{"compound": "monoclinic zirconium(IV) oxide", "system": "Ti-C pair (Ti_Zr–C_O), charge +1, spin 1/2, on the O site with 3 Zr at a mean 2.09 Å, about C1 symmetry, nucleus: Zr with 7 O at 2.03 to 2.38 Å, 3.16 Å from the atom with the most spin", "method": "DD-PBE0 on HSE06 geometries", "remark": "this charge is never the stable one", "net unpaired spin inside the atomic Voronoi polyhedron [electrons]": 0.019}
{"compound": "4H-carborundum", "space_group": "P63mc", "system": "Mg-Ga pair (Mg_Si–Ga_Si), 4H polytype, charge 0, spin 3/2, on the hexagonal site of Si and the quasi-cubic site of Si, about Cs symmetry, nucleus: Si with 4 C at 1.86 to 1.88 Å, 3.89 Å from the atom with the most spin, mean of 2 alike", "method": "r2SCAN on HSE06 geometries", "net unpaired spin inside the atomic Voronoi polyhedron [electrons]": 0.005}
{"compound": "elemental silicon-I", "system": "Cr-In pair (Cr_i–In_Si), charge +1, spin 2, about Cs symmetry, nucleus: Si with 4 Si at 2.33 to 2.36 Å, 4.89 Å from the atom with the most spin", "method": "hybrid DFT (HSE06)", "net unpaired spin inside the atomic Voronoi polyhedron [electrons]": 0.018, "s-orbital spin population in the atom's PAW sphere [electrons]": 0.003, "integrated p spin density inside the atomic PAW sphere [electrons]": 0.005, "d contribution to the site's PAW-sphere spin magnetisation [electrons]": 0.001}
{"compound": "monoclinic hafnium(IV) oxide", "space_group": "P21/c", "system": "Zr-Ta pair (Zr_Hf–Ta_Hf), charge 0, spin 1/2, about C1 symmetry, nucleus: Hf with 7 O at 2.04 to 2.25 Å, 3.44 Å from the atom with the most spin", "method": "DD-PBE0 on HSE06 geometries", "net unpaired spin inside the atomic Voronoi polyhedron [electrons]": 0.007}
{"compound": "zircon-type ZrSiO4", "system": "N-La pair (N_O–La_Zr), charge 0, spin 1, about Cs symmetry, nucleus: La with 7 O at 2.30 to 2.47 Å and 1 N at 2.67 Å, part of the defect, 2.67 Å from the atom with the most spin", "method": "hybrid DFT (HSE06)", "remark": "the ground state is unsure", "net unpaired spin inside the atomic Voronoi polyhedron [electrons]": 0.024, "s-orbital spin population in the atom's PAW sphere [electrons]": 0.002, "integrated p spin density inside the atomic PAW sphere [electrons]": 0.014, "d contribution to the site's PAW-sphere spin magnetisation [electrons]": 0.003, "atomic f spin population ρf (PAW sphere) [electrons]": 0.002}
{"compound": "zinc-blende gallium monoarsenide", "system": "interstitial Ti atom, charge +1, spin 3/2, about Td symmetry, nucleus: Ti with 4 Ga at 2.63 Å and 6 As at 2.85 Å, part of the defect and with the most spin", "method": "hybrid DFT (HSE06)", "net unpaired spin inside the atomic Voronoi polyhedron [electrons]": 2.078, "s-orbital spin population in the atom's PAW sphere [electrons]": 0.015, "integrated p spin density inside the atomic PAW sphere [electrons]": 0.017, "d contribution to the site's PAW-sphere spin magnetisation [electrons]": 1.735}
{"compound": "hafnium zirconate (HfZrO4)", "space_group": "Pc", "system": "Y-Al pair (Y_Hf–Al_Zr), polar orthorhombic phase, Hf and Zr in alternate (001) planes, charge -1, spin 1/2, about C1 symmetry, nucleus: Y with 7 O at 2.14 to 2.43 Å, part of the defect, 2.43 Å from the atom with the most spin", "method": "r2SCAN on HSE06 geometries", "remark": "this charge is never the stable one", "net unpaired spin inside the atomic Voronoi polyhedron [electrons]": -0.003}
{"compound": "cubic Y2O3", "space_group": "Ia-3", "system": "Ge on Y's site next to N on O's site, charge +3, spin 1/2, on the Y site with 6 O at a mean 2.28 Å, about C1 symmetry, nucleus: Y with 5 O at 2.16 to 2.28 Å, 3.27 Å from the atom with the most spin", "method": "PBEsol on HSE06 geometries", "net unpaired spin inside the atomic Voronoi polyhedron [electrons]": 0.005}
{"compound": "zinc-blende gallium monophosphide", "space_group": "F-43m", "system": "vacancy-O pair (Vac_Ga–O_P), charge -1, spin 1/2, about C1 symmetry, nucleus: Ga with 4 P at 2.33 to 2.38 Å, 2.33 Å from the atom with the most spin", "method": "PBEsol on HSE06 geometries", "net unpaired spin inside the atomic Voronoi polyhedron [electrons]": 0.009}
{"compound": "wurtzite AlN", "space_group": "P63mc", "system": "O on N's site next to Si on Al's site, charge +1, spin 1/2, about Cs symmetry, nucleus: Si with 3 N at 1.78 Å, part of the defect and with the most spin", "method": "DD-PBE0 on HSE06 geometries", "remark": "this charge is never the stable one", "net unpaired spin inside the atomic Voronoi polyhedron [electrons]": 0.502}
{"compound": "corundum (aluminum(III) oxide)", "system": "Y-C pair (Y_Al–C_Al), charge 0, spin 1/2, about C1 symmetry, nucleus: Al with 6 O at 1.78 to 2.18 Å, 3.16 Å from the atom with the most spin, mean of 2 alike", "method": "r2SCAN on HSE06 geometries", "net unpaired spin inside the atomic Voronoi polyhedron [electrons]": 0.007}
{"compound": "cubic diamond (carbon)", "system": "W on a lattice site, charge 0, spin 1, about Td symmetry, nucleus: C with 4 C at 1.52 to 1.55 Å, 3.94 Å from the atom with the most spin, mean of 12 alike", "method": "r2SCAN on HSE06 geometries", "net unpaired spin inside the atomic Voronoi polyhedron [electrons]": 0.004}